Within r2SCAN+rVV10, initially bare tetragonal SrTiO3(001), TiO2-ended, after adsorbing 14.9 HF per nm² (1.21 nm² cell) (remark: a rebuilt layer, which a real surface needn't reach; from a provisional projection) is found to have an avg. ICOHP (Sr–O back bonds, intact), before modification, surface Sr binding 1 added F of -0.58 eV and a ⟨ICOHP⟩ of intact Sr–O backbonds, after modification, surface Sr with 1 added F of -0.44 eV.
OH-terminated a-InGaZnO4 with 5.2 HCl/nm² adsorbed (rearranged structure) (simulation cell with a 1.16 nm² cross-section parallel to the surface) was studied in r2SCAN+rVV10 (remark: a rebuilt layer, which a real surface needn't reach; from a provisional projection; one patch of a glass that a learned potential made), where its avg. ICOHP (Ga–O back bonds, intact), before modification, surface Ga binding 1 added Cl equals -6.37 eV and its ⟨ICOHP⟩ of intact Ga–O backbonds, after modification, surface Ga with 1 added Cl equals -5.71 eV.
initially bare α-quartz SiO2(0001), closed by siloxane bridges, after replacing 1.4 O per nm² by 2 Cl each (1.44 nm² cell) was studied in r2SCAN+rVV10 (remark: a rebuilt layer, which a real surface needn't reach; from a provisional projection), where its avg. ICOHP (Si–O back bonds, intact), before modification, surface Si binding 1 added Cl equals -9.13 eV and its ⟨ICOHP⟩ of intact Si–O backbonds, after modification, surface Si with 1 added Cl equals -8.84 eV.
initially bare α-Al2O3(1-102), after replacing 4.1 O per nm² by 2 F each (1.22 nm² cell) was studied in r2SCAN+rVV10 (remark: a rebuilt layer, which a real surface needn't reach; from a provisional projection), where its avg. ICOHP (Al–O back bonds, intact), before modification, surface Al binding 1 added F equals -4.70 eV and its ⟨ICOHP⟩ of intact Al–O backbonds, after modification, surface Al with 1 added F equals -4.79 eV.
Within r2SCAN+rVV10, initially bare hexagonal La2O3(0001) after adsorption of 7.5 HBr per nm² (simulation cell with a 1.20 nm² cross-section parallel to the surface) (remark: a rebuilt layer, which a real surface needn't reach; from a provisional projection) is found to have an avg. ICOHP (La–O back bonds, intact), before modification, surface La binding 1 added Br of -3.58 eV and a ⟨ICOHP⟩ of intact La–O backbonds, after modification, surface La with 1 added Br of -3.39 eV.